DFT results

TiSi<sub>2</sub>O<sub>6</sub> with an amorphous structure, one Kr atom, at one cell's bottleneck, in a ring of 1 Ti, 7 Si and 8 O atoms, centred 1.77 Å from the nearest atom of the undisturbed glass, closest contact Kr to O 2.76 Å, at the transition state by r2SCAN+rVV10 (remark: a learned potential made the glass) → largest harmonic wavenumber of the guest species with the host immobilized 180 cm^-1, 2nd highest harmonic vibrational wavenumber of the guest in the rigid glass 140 cm^-1